- zinc blende Al0.83Sc0.17N with In on 8.33% of the cation sites, stress-free, one quasi-random Al36Sc8In4N48 cell: r²SCAN+rVV10 (remark: not checked against measurements) lattice parameter a 4.497 Å
- one Mg atom on suspended single-layer 1H-MoSe₂ with two adjacent Se2 double vacancies, each an empty column, adsorption site, 77-atom periodic sheet: r²SCAN+rVV10 highest occupied molecular orbital (HOMO) energy with respect to the vacuum on the atom's side of the sheet -5.11 eV, lowest unoccupied molecular orbital (LUMO) energy with respect to the vacuum on the atom's side of the sheet -4.55 eV
- Fe(NO)₂⁻ + CO⁺ ion-pair channel of gas-phase Fe(CO)(NO)₂ under electron impact: ωB97M-V//ωB97X-D3(BJ) (remark: not checked against measurements; spin-contaminated) thermochemical threshold at 0 K 14.07 eV
- gaseous MoBr⁻, septet, anion of: molybdenum monobromide: ωB97X-D3(BJ) E_ZPE 0.011 eV, harmonic frequency 179 cm-1
- amorphous Al₂O₃ with 7.2×10¹⁴ OH/cm², reaction [C4H10N]* + MoO2Cl2 → Cl* + [C4H10N]MoO2Cl at a full inhibitor layer of butylamine (bound by BuNH2 + OH* → C4H10N* + H2O; 3.6 per nm²), lateral cell area 1.11 nm², under 10 Pa of gas: transition-state theory on optB88-vdW//r²SCAN+rVV10 (remark: not checked against measurements; from a constrained structure, not a true saddle; one patch of a glass that a learned potential made; the slab has a lower form; with estimated vibrations) base-10 logarithm of the unimolecular rate constant from the adsorbed state in s⁻¹ at 400 °C 1.3
- AlN(0001), with three F for every four top Al atoms, Cl atom (in AlCl2; bonded to Al, and to Al of the surface) of reacted AlCl3 (split into AlCl2 (on Al and F) and Cl (on Al)), coverage 1.00 per nm²: HSE06 ΔSCF on r²SCAN+rVV10 geometries (remark: its lab check passed, but had no case like this; the slab has an unscreened polarization field; the slab's own field lowers the top's lines by roughly 0.55 eV against the substrate's; other products may be lower) Cl 2p3/2 core-electron binding energy (CEBE) from the adsorbate-free substrate's vacuum level on a scale anchored to one measured line 206.37 eV
- orthorhombic RhSi (Pnma, No. 62), rhodium–silicon divacancy: RPBE (remark: the same calculation in r2SCAN missed its lab check on diffusion in compounds) effective E_f of the defect in stoichiometric material at 300 °C 3.09 eV
- gas-phase reaction AlBr → Al + Br: a collision-limit estimate on PBE0-D3(BJ) with Lindemann falloff (remark: not checked against measurements) log k upper limit (base 10, k in s⁻¹) at 300 °C and 100 Pa N₂ -32.2
- clean Mo(110), C atom (in C2H6Al; bonded to 3 H and Al) of reacted AlMe2Cl (split into C2H6Al (on Mo) and Cl (on Mo)), θ = 0.89 nm⁻²: r²SCAN on r²SCAN+rVV10 geometries (remark: other products may be lower) net Bader charge of the carbon atom in the ground state -0.77 e, QTAIM charge of C in the presence of the core hole, including the hole's charge -1.34 e, ΔN_Bader of the adsorbate (core-hole state minus ground state, overestimates charge transfer) 0.74
- gas-phase oxygen transfer Rh(acac)(CO) + N2O → RhO(acac)(CO) + N2, acac: acetylacetonate: ωB97X-D3(BJ) ΔS‡(298 K, 1 bar) from separated reactants on the triplet surface -145.0 J/(mol K), vibrational zero-point energy of the triplet transition state relative to that of the isolated reactants -4.0 kJ mol⁻¹
- gas-phase reaction Nb(NEt2)5 → NbH(NEt2)4 + EtN=CHMe: transition-state theory on ωB97M(2)//PBE0-D3(BJ) (remark: not checked against measurements) log10 of the high-pressure-limit unimolecular rate constant k∞ in s⁻¹ at 200 °C -2.6, log10 of the high-pressure-limit unimolecular rate constant k∞ in s⁻¹ at 300 °C 0.2, log10 of the high-pressure-limit unimolecular rate constant k∞ in s⁻¹ at 400 °C 2.1
- the gas-phase silylation Ga(CH3)3 + SiHCl3 → Ga(SiCl3)(CH3)2 + CH4: transition-state theory with Eckart tunneling on CCSD(T)//ωB97X-D3(BJ) (remark: not checked against measurements; its basis overbinds saddles with such heavy atoms, so the barrier is probably too low) log10 of the bimolecular rate constant in cm³/(molecule·s) at 100 °C (high-pressure limit) -32.8, log10 of the bimolecular rate constant in cm³/(molecule·s) at 200 °C (high-pressure limit) -29.1, log10 of the bimolecular rate constant in cm³/(molecule·s) at 300 °C (high-pressure limit) -26.5, log10 of the bimolecular rate constant in cm³/(molecule·s) at 400 °C (high-pressure limit) -24.7
- an N dangling bond (backed by two Ga and one Al) near the interface of Si3N4 on the polar faces of Al0.25Ga0.75N, 1.0 Å into the Al0.25Ga0.75N from interface 2, the N face, (000-1), of Al0.25Ga0.75N against Si3N4, total charge 0, reaction: N• + H2 → N-H + H: HSE (remark: one path at one site in one model; the dangling bond's spin starts on another atom; the bonds that change differ from those named; the released atom ends up bonded, not free; an end point may not be fully relaxed; more than one step, with one saddle converged; the path dips below its end; not checked against measurements) energy of the transition state relative to the final state 0.61 eV
- Si substituting for P in free-standing puckered monolayer black phosphorus: HSE (remark: such values missed their lab check) E(0/1-) - E_VBM 1.03 eV, E_CBM - E(0/1-) 0.56 eV, (0/-1) transition level referenced to vacuum -4.43 eV
- a-SiO₂ surface, OH coverage 4.1 nm⁻², reaction O-H* + SiH2I2 → O-SiH2I* + HI (first ligand exchange), 1.45 nm² surface cell: transition-state theory on rev-vdW-DF2//r²SCAN+rVV10 (remark: r2SCAN+rVV10 missed its lab check on barriers; one patch of a glass that a learned potential made) common logarithm of the rate constant in s⁻¹ for the adsorbed reactant to cross the barrier at 300 °C 3.6, common logarithm of the rate constant in s⁻¹ for the adsorbed reactant to cross the barrier at 400 °C 4.8
- clean NiAl(110) surface, Sn atom (in ClSn; bonded to Cl, and to Ni of the surface) of reacted SnCl4 (split into Cl3Sn (on Al and Ni) and Cl (on Al and Ni)), θ = 1.08 nm⁻²: r²SCAN ΔSCF on r²SCAN+rVV10 geometries (remark: not checked against measurements; other products may be lower) Sn 3d5/2 chemical shift from tin bonded to 4 Cl in the free SnCl₄ molecule, vacuum-referenced by adding the adsorbate-free surface's work function -4.49 eV, Sn 3d5/2 binding-energy shift excluding final-state relaxation, with the pre-adsorption surface work function added (reference: Sn bonded to 4 Cl in gas-phase SnCl₄) -1.69 eV, core-hole screening part of ΔEB(Sn 3d5/2) relative to Sn coordinated by 4 Cl in SnCl₄(g), with the adsorbate-free work function Φ added -2.80 eV
- periodic stack of TiO₂ and SiO₂ (110) layers sharing one rutile lattice, 3 and 1 cation planes in turn, stress-free, space group Pmma, the ideal rutile cell's axes a ≤ b, single domain at 0 K and fixed strain: r²SCAN+rVV10 with PBEsol's Born charges and ε∞ (remark: this method missed its lab check; functionals give different space groups; undoped rutile TiO2 comes out much too soft) smallest eigenvalue of the static dielectric tensor 43.4, second-largest eigenvalue of the total (electronic + ionic) dielectric tensor 69.3, ε_static (largest eigenvalue) 186
- cubic IrAl (Pm3̄m, No. 221), vacancy on the Al sublattice at the (110) antiphase domain boundary, shift vector 1/2[11̄1], laterally offset from the ideal fault structure: PBEsol on r²SCAN geometries (remark: not checked against measurements; the reference site may not be converged) segregation energy at the site closest to the fault plane (negative = bound) 1.658 eV, ΔE_seg (most favorable site near the fault, negative = segregation favored) 0.644 eV
- Si, tungsten at a substitutional site (W(Si)), spin-polarized, total moment 2 μB at charge state 0 and 1 μB at charge state -1: r²SCAN + one-dimensional multiphonon theory with HSE06 coupling (remark: one charge would lose its carrier to a band; such values missed their lab check badly, and real capture can be far faster) direct MPE electron capture cross section at 300 K (initial charge 0) 7e-17 cm²
- dissociation of adsorbed CH₃C(O)CHC(CH)O into CH₃C(O)CHC(C)O* and H* on Si-terminated CoSi₂(111): optB88-vdW//rev-vdW-DF2 (remark: not checked against measurements; the surface itself rearranges) ΔE_rxn (species adsorbed separately) 0.28 eV
- CHNH₂* → NH₂* + CH* on Ir(111) precovered with 9.7 F atoms/nm², surface cell area 1.03 nm²: optB88-vdW//rev-vdW-DF2 (remark: not checked against measurements) ΔE_rxn (species adsorbed separately) 0.39 eV
- wurtzite GaN (P63mc), Ta on Ga's site: DD-RSH-CAM (remark: a further charge may be stable) maximum stable charge state, q_max 2 e, q_min (lowest stable charge state) 0.00 e
- octafluorocyclobutane adsorbed on a free monolayer of h-BN, coverage 0.74 per nm², intact: HSE06-D3//r²SCAN+rVV10 (remark: not checked against measurements) Ead (negative values indicate attraction to the surface) -0.24 eV
- the gas-phase reaction B(NEtMe)3 → BH(NEtMe)2 + MeN=CHMe: CCSD(T)//PBE0-D3(BJ) (remark: not checked against measurements) ΔH(298 K) of reaction 135.8 kJ mol⁻¹
- fragmentation of gaseous SiHF₂⁺ to SiF₂⁺ and a neutral H atom: ωB97M-V//ωB97X-D3(BJ) (remark: not checked against measurements) E_diss at 0 K 4.08 eV
- clean Si0.5Ge0.5(001)-2×1, reaction SiH2Cl2(g) → SiHCl2* + H* (dissociative adsorption) at the two atoms of one dimer (bare Si and bare Si), 2.46 nm² cell: transition-state theory on r²SCAN+rVV10 (remark: this method missed its lab check on barriers; one random arrangement of the alloy) log10 r (r in s⁻¹ per free site), from the gas phase at 1 Torr and 400 °C 2.4, log10 r (r in s⁻¹ per free site), from the gas phase at 1 Torr and 600 °C 2.2, log10 r (r in s⁻¹ per free site), from the gas phase at 1 Torr and 800 °C 2.1, log10 r (r in s⁻¹ per free site), from the gas phase at 1 Torr and 1000 °C 2.1, common logarithm of the rate constant in s⁻¹ for the adsorbed reactant to cross the barrier at 400 °C 10.6, common logarithm of the rate constant in s⁻¹ for the adsorbed reactant to cross the barrier at 600 °C 10.9
- β-SiC, titanium substitutional on carbon (Ti(C)), net charge +2, off-centre Ti in the optimised geometry, akin to an interstitial with an adjacent vacancy: GGA-PBEsol (remark: from a small supercell, whose images affect the defect strongly) d(Ti–C) for the 3 closest C neighboring Ti or its starting site 2.06 Å, spring constant for stretching between titanium and each of the 3 closest carbon atoms adjacent to it or to its initial position 9.1 eV/Å², d(Ti–Si) for the 3 closest Si neighboring Ti or its starting site 2.29 Å, spring constant for stretching between titanium and each of the 3 closest silicon atoms adjacent to it or to its initial position 14.2 eV/Å², distance r(Ti–Si) to the 4th nearest Si (counting atoms neighbouring Ti or its site before relaxation) 3.18 Å, Ti–Si bond-stretching force constant (4th closest Si atom among the neighbours of Ti and of its original site) -0.6 eV/Å²
- Mo/N-terminated β-Mo₂N(001) with an adsorbed layer of CHC, surface cell area 1.08 nm²: RPBE//rev-vdW-DF2 (remark: not checked against measurements) average formation energy per adsorbate at a coverage of 0.9 nm⁻², relative to gas-phase CH₄ and H₂ 2.85 eV, average formation energy per adsorbate at a coverage of 1.9 nm⁻², relative to gas-phase CH₄ and H₂ 2.90 eV, average formation energy per adsorbate at a coverage of 3.7 nm⁻², relative to gas-phase CH₄ and H₂ 2.92 eV, average formation energy per adsorbate at a coverage of 5.6 nm⁻², relative to gas-phase CH₄ and H₂ 3.00 eV, average formation energy per adsorbate at a coverage of 6.5 nm⁻², relative to gas-phase CH₄ and H₂ 3.28 eV, average formation energy per adsorbate at a coverage of 7.4 nm⁻², relative to gas-phase CH₄ and H₂ 3.49 eV
- amorphous TiO2 with 4.1 OH per nm², reaction O-H* + TiCl4 → O-TiCl3* + HCl at a full inhibitor layer of aniline (bound by aniline + OH* → C6H6N* + H2O; 2.7 per nm²), 1.46 nm² cell: r²SCAN+rVV10 (remark: one patch of a glass that a learned potential made) dTS(H–Cl), reacting atoms 1.30 Å, dTS(Ti–O), reacting atoms 1.95 Å, dTS(O–H), reacting atoms 2.23 Å, dTS(Ti–Cl), reacting atoms 3.38 Å
- non-crystalline In–Ga–Zn oxide with [In]:[Ga]:[Zn] = 4:1:1, O atom (bonded to 3 In and 1 Ga at 1.98 to 2.43 Å), quenched structure 3, no defects: HSE06 on r²SCAN geometries (remark: such values missed their lab check; a learned potential made the glass; the sign means little, as η is near 1) ¹⁷O NMR quadrupolar coupling parameter C_Q -1.45 MHz
- non-crystalline In-Zn oxide of metal composition In:Zn = 1:3, O atom (bonded to 3 In and 1 Zn at 2.15 to 2.17 Å), quenched structure 4, no defects: LAK on r²SCAN geometries (remark: such values missed their lab check; a learned potential made the glass) ¹⁷O NMR quadrupolar coupling parameter C_Q 1.71 MHz
- neutral He atom interacting with a neutral Ti atom in vacuum, lowest-energy electronic solution found, vs. two non-interacting atoms: scalar-relativistic ωB97M-V (remark: not checked against measurements) V(r = 0.6 Å) 76.60 eV, V(r = 0.7 Å) 48.56 eV, V(r = 0.8 Å) 31.91 eV, V(r = 0.9 Å) 21.11 eV, V(r = 1 Å) 13.86 eV, V(r = 1.1 Å) 9.032 eV